r2SCAN run on Zn₃Bi₂B₇N₇ (space group P3, No. 143) finished: volume = 22.0 A^3/atom
the study of adsorption in HSE06+D4 (starting from r2SCAN's structures) run on AuHf30C15PBr29 (space group Cm), (001) surface finished: ΔE_H* (HSE06+D4) = -0.55 eV